Simulation summary

1. gas-phase protolysis Sc(MeCp)3 + N2H4 → Sc(NH2NH)(MeCp)2 + MeCpH, MeCpH: 1-methylcyclopentadiene: transition-state theory with Eckart tunneling on ωB97M-V//ωB97X-D3(BJ) (remark: this method missed its lab check on rates) log10 of the reaction probability per collision (100 °C, high-pressure limit) -9.1, log10 of the reaction probability per collision (200 °C, high-pressure limit) -8.5, log10 of the reaction probability per collision (300 °C, high-pressure limit) -8.0, log10 of the reaction probability per collision (400 °C, high-pressure limit) -7.6
2. gas-phase abstraction Pt(CH3COCHCOCH3)2 + NH₂ → Pt(CH₃C(O)CHC(CH₂)O)(CH3COCHCOCH3) + NH₃, acac: acetylacetonate: transition-state theory with Eckart tunneling on ωB97M-V//ωB97X-D3(BJ) (remark: not checked against measurements) log10 of the reaction probability per collision (100 °C, high-pressure limit) -6.9, log10 of the reaction probability per collision (200 °C, high-pressure limit) -6.3, log10 of the reaction probability per collision (300 °C, high-pressure limit) -5.9, log10 of the reaction probability per collision (400 °C, high-pressure limit) -5.6